Calculated properties

At the GGA-PBE level, Cu7AgCd4 (Amm2) shows an average distance from Ag to its 6 nearest neighbors of 2.621 Å.